Formula & Case & Functional & Remark & Result \\
\hline
N penetration TS at NiSi(111) (Ni/Si-terminated) & axes b < a < c, the most weakly bound atom of an adsorbed layer of 5.2 N atoms/nm² (4 per cell), with the others left on the surface, between its most stable site up to 2.15 Å deep and that 2.15 to 4.3 Å deep & rev-vdW-DF2 & the layer reconstructs the surface, and other reconstructions may be lower & maximum host displacement Δr$_{max}$ due to all N atoms in the cell 1.62 Å; E$_{strain}$ of the host lattice (whole cell, due to all N atoms) 3.43 eV \\
oxygen interstitial in the subsurface region of Rh(111) & 3 O adatoms per cell (5.3 nm⁻²), the most weakly bound one moved to its preferred subsurface site no deeper than 2.15 Å while the rest remain adsorbed & rev-vdW-DF2 & - & maximum host displacement Δr$_{max}$ due to all O atoms in the cell 0.48 Å; E$_{strain}$ of the host lattice (whole cell, due to all O atoms) 1.70 eV \\
activated complex for oxygen diffusion into the (111) face of iridium & 5.2 at./nm² of adsorbed O (3 per simulation cell), path linking the weakest-bound atom's most stable surface and subsurface (to 2.15 Å depth) sites, others as surface spectators & rev-vdW-DF2 & - & maximum host displacement Δr$_{max}$ due to all O atoms in the cell 0.84 Å; E$_{strain}$ of the host lattice (whole cell, due to all O atoms) 2.77 eV \\
adsorbed Cl atom on the Cu(111) surface & 2.0 chlorine atoms per square nanometre, energetically most favourable site & rev-vdW-DF2 & - & largest shift in a host atom's position 0.07 Å; deformation energy E$_{def}$ of the host lattice 0.06 eV \\
C penetration TS at CoSi$_2$(110) (Co/Si-terminated) & C coverage 1.2 atoms/nm², between the most stable surface site and the most stable subsurface site up to 2.15 Å deep & rev-vdW-DF2 & - & largest shift in a host atom's position 1.27 Å; deformation energy E$_{def}$ of the host lattice 1.31 eV \\